Within PBEsol+DMFT, Nb2P3 (Cmcm, orthorhombic) is found to have a largest long-lived d-shell local moment in the paramagnetic state of 0.080 Bohr magnetons, a largest instantaneous d-shell magnetic moment of 1.717 Bohr magnetons and a mass enhancement m*/m of 1.064.
Within PBEsol+DMFT, RhCo2Ir2Al5 (P4/mmm) (on the lattice of RhCo2Ni2Al5) is found to have a largest long-lived d-shell local moment in the paramagnetic state of 0.213 Bohr magnetons, a largest instantaneous d-shell magnetic moment of 1.319 Bohr magnetons and a mass enhancement m*/m of 1.374.
Within PBEsol+DMFT, Mg2Nb2Sc (I4/mmm, tetragonal) is found to have a largest long-lived d-shell local moment in the paramagnetic state of 0.170 Bohr magnetons, a largest instantaneous d-shell magnetic moment of 1.805 Bohr magnetons and a mass enhancement m*/m of 1.108.
Ca4Co3Ir3Pb2 (R-3m) (+2% biaxial strain in the (0001) plane) was studied in PBEsol+DMFT, where its largest long-lived d-shell local moment in the paramagnetic state equals 1.202 Bohr magnetons, its largest instantaneous d-shell magnetic moment equals 1.688 Bohr magnetons and its mass enhancement m*/m equals 3.801.
TlMnBr3 (Pm-3m, cubic) (using the TlMnCl3 cell parameters) was studied in PBEsol+DMFT, where its largest long-lived d-shell local moment in the paramagnetic state equals 4.753 Bohr magnetons and its largest instantaneous d-shell magnetic moment equals 4.777 Bohr magnetons.
Within PBEsol+DMFT, NbMoWReSe8 (Pmm2, orthorhombic) is found to have a largest long-lived d-shell local moment in the paramagnetic state of 0.139 Bohr magnetons, a largest instantaneous d-shell magnetic moment of 1.765 Bohr magnetons and a mass enhancement m*/m of 1.045.
Within PBEsol+DMFT, Fe3Co4Pt3 (P3m1, trigonal) is found to have a largest long-lived d-shell local moment in the paramagnetic state of 2.036 Bohr magnetons, a largest instantaneous d-shell magnetic moment of 2.533 Bohr magnetons and a mass enhancement m*/m of 2.844.
Within PBEsol+DMFT, W2Ir3Co3 (Pm, monoclinic) is found to have a largest long-lived d-shell local moment in the paramagnetic state of 0.421 Bohr magnetons, a largest instantaneous d-shell magnetic moment of 1.513 Bohr magnetons and a mass enhancement m*/m of 1.428.
Within PBEsol+DMFT, YCo2Ge2 (I4/mmm, tetragonal) is found to have a largest long-lived d-shell local moment in the paramagnetic state of 0.193 Bohr magnetons, a largest instantaneous d-shell magnetic moment of 1.412 Bohr magnetons and a mass enhancement m*/m of 1.342.
Within PBEsol+DMFT, stannite-type CuMn2InSe4 (I-42m, tetragonal) is found to have a largest long-lived d-shell local moment in the paramagnetic state of 4.809 Bohr magnetons and a largest instantaneous d-shell magnetic moment of 4.829 Bohr magnetons.
MnPdSeS3 (Cm, monoclinic) ([010] axis strained uniaxially by -0.8%) was studied in PBEsol+DMFT, where its largest long-lived d-shell local moment in the paramagnetic state equals 3.196 Bohr magnetons and its largest instantaneous d-shell magnetic moment equals 3.433 Bohr magnetons.
LiAgCu4Ga2S8 (Amm2, orthorhombic) was studied in PBEsol+DMFT, where its largest long-lived d-shell local moment in the paramagnetic state equals 0.038 Bohr magnetons, its largest instantaneous d-shell magnetic moment equals 0.484 Bohr magnetons and its mass enhancement m*/m equals 1.026.
Within PBEsol+DMFT, TaNi2Si2 (I4/mmm, tetragonal) is found to have a largest long-lived d-shell local moment in the paramagnetic state of 0.038 Bohr magnetons, a largest instantaneous d-shell magnetic moment of 0.944 Bohr magnetons and a mass enhancement m*/m of 1.104.
CaCrMoO6 (Cm, monoclinic) was studied in PBEsol+DMFT, where its largest long-lived d-shell local moment in the paramagnetic state equals 1.833 Bohr magnetons and its largest instantaneous d-shell magnetic moment equals 2.258 Bohr magnetons.
Within PBEsol+DMFT, La3Pd2O7 (I4/mmm) is found to have a largest long-lived d-shell local moment in the paramagnetic state of 0.237 Bohr magnetons, a largest instantaneous d-shell magnetic moment of 1.150 Bohr magnetons and a mass enhancement m*/m of 1.434.
Within PBEsol+DMFT, Ti4CoAu (P4/mmm, tetragonal) is found to have a largest long-lived d-shell local moment in the paramagnetic state of 0.346 Bohr magnetons, a largest instantaneous d-shell magnetic moment of 1.671 Bohr magnetons and a mass enhancement m*/m of 1.361.
Within PBEsol+DMFT, La2Pd3CuGa4 (P-4m2) is found to have a largest long-lived d-shell local moment in the paramagnetic state of 0.018 Bohr magnetons, a largest instantaneous d-shell magnetic moment of 0.754 Bohr magnetons and a mass enhancement m*/m of 1.005.
Within PBEsol+DMFT, Zr2IrNi3 (R-3m, rhombohedral) is found to have a largest long-lived d-shell local moment in the paramagnetic state of 0.070 Bohr magnetons, a largest instantaneous d-shell magnetic moment of 1.052 Bohr magnetons and a mass enhancement m*/m of 1.206.
RuCo4Ni3 (Pmm2) was studied in PBEsol+DMFT, where its largest long-lived d-shell local moment in the paramagnetic state equals 1.102 Bohr magnetons, its largest instantaneous d-shell magnetic moment equals 1.697 Bohr magnetons and its mass enhancement m*/m equals 2.203.
Within PBEsol+DMFT, ordered Zr0.5Ti0.5Co (Fm-3m, cubic) (-1.6% isotropic strain within the (111) plane) is found to have a largest long-lived d-shell local moment in the paramagnetic state of 0.499 Bohr magnetons, a largest instantaneous d-shell magnetic moment of 1.621 Bohr magnetons and a mass enhancement m*/m of 1.722.
Ti4Ir2Co4NiPtAl4 (I-42m, tetragonal) ([001] axis strained uniaxially by +2%) was studied in PBEsol+DMFT, where its largest long-lived d-shell local moment in the paramagnetic state equals 0.698 Bohr magnetons, its largest instantaneous d-shell magnetic moment equals 1.562 Bohr magnetons and its mass enhancement m*/m equals 2.101.
Fe5Ir4 (I4/mmm, tetragonal) was studied in PBEsol+DMFT (remark: not the ground state), where its largest long-lived d-shell local moment in the paramagnetic state equals 1.103 Bohr magnetons, its largest instantaneous d-shell magnetic moment equals 2.101 Bohr magnetons and its mass enhancement m*/m equals 2.085.
ZrV2Te4 (C2/m, monoclinic) was studied in PBEsol+DMFT, where its largest long-lived d-shell local moment in the paramagnetic state equals 2.421 Bohr magnetons and its largest instantaneous d-shell magnetic moment equals 2.808 Bohr magnetons.
Heusler FeCo2Ge (Fm-3m) (+2% biaxial strain in the (001) plane, other dimensions held) was studied in PBEsol+DMFT, where its largest long-lived d-shell local moment in the paramagnetic state equals 2.572 Bohr magnetons and its largest instantaneous d-shell magnetic moment equals 2.761 Bohr magnetons.
BaPdF5 (Immm) (+1% biaxial strain in the (001) plane, other dimensions held) was studied in PBEsol+DMFT, where its largest long-lived d-shell local moment in the paramagnetic state equals 0.869 Bohr magnetons and its largest instantaneous d-shell magnetic moment equals 1.159 Bohr magnetons.
Within PBEsol+DMFT, CaRuO4 (I4_1/amd, tetragonal) (-1% isotropic strain within the (001) plane) is found to have a largest long-lived d-shell local moment in the paramagnetic state of 1.252 Bohr magnetons and a largest instantaneous d-shell magnetic moment of 1.943 Bohr magnetons.
RuCoNi2Si8 (R-3m) (at 6 GPa) was studied in PBEsol+DMFT, where its largest long-lived d-shell local moment in the paramagnetic state equals 0.049 Bohr magnetons, its largest instantaneous d-shell magnetic moment equals 1.330 Bohr magnetons and its mass enhancement m*/m equals 1.052.
Ti4O5 (I4/m, tetragonal) was studied in PBEsol+DMFT, where its largest long-lived d-shell local moment in the paramagnetic state equals 0.182 Bohr magnetons, its largest instantaneous d-shell magnetic moment equals 1.435 Bohr magnetons and its mass enhancement m*/m equals 1.365.
Within PBEsol+DMFT, Nb3CrAl2C2 (P3m1, trigonal) is found to have a largest long-lived d-shell local moment in the paramagnetic state of 0.334 Bohr magnetons, a largest instantaneous d-shell magnetic moment of 1.974 Bohr magnetons and a mass enhancement m*/m of 1.190.
Within PBEsol+DMFT, PdPbF6 (R-3m, rhombohedral) is found to have a largest long-lived d-shell local moment in the paramagnetic state of 0.049 Bohr magnetons and a largest instantaneous d-shell magnetic moment of 1.020 Bohr magnetons.
MnPt4CoNi3 (Imm2, orthorhombic) ((001) in-plane biaxial strain of +3%, no out-of-plane cell relaxation) was studied in PBEsol+DMFT, where its largest long-lived d-shell local moment in the paramagnetic state equals 3.765 Bohr magnetons and its largest instantaneous d-shell magnetic moment equals 3.901 Bohr magnetons.
TiNi2Pt (P4/mmm, tetragonal) (+1.5% isotropic strain within the (001) plane) was studied in PBEsol+DMFT, where its largest long-lived d-shell local moment in the paramagnetic state equals 0.079 Bohr magnetons, its largest instantaneous d-shell magnetic moment equals 1.590 Bohr magnetons and its mass enhancement m*/m equals 1.212.